Computed values

1. Rb2PdCl3I (space group Amm2): LAK CBM effective mass 0.79 mₑ
2. CsRbSr2Cl6 (space group Cmmm): PBEsol+D3(BJ) CBM effective mass 0.41 mₑ
3. HfZr2TiS8 (space group Pm): HISS (remark: doubtful) CBM effective mass 0.70 mₑ
4. RbSnCl3 (space group Amm2): HISS CBM effective mass 0.39 mₑ
5. Fr2TaOCl5 (space group I4mm): SOGGA CBM effective mass 1.80 mₑ
6. LuYO4 (space group Cm): r2SCAN (remark: doubtful) CBM effective mass 4.76 mₑ
7. Cs2K3CuBi2 (space group R3m): PBEsol CBM effective mass 0.14 mₑ
8. SrAg2Te2 (space group P-3m1): PBEsol CBM effective mass 0.09 mₑ